Q: What does r2SCAN give for P substituting for Ti at the (113) twin boundary in C54 TiSi2 (substituting for Ti 0.2 Å from the boundary plane, one solute atom per 0.72 nm², with a the shortest axis and c the longest) (remark: not checked against measurements; the solute relaxes over 1 Å off that site)?
A: The segregation energy from a substitutional site in bulk TiSi2 (negative if bound) is -2.46 eV.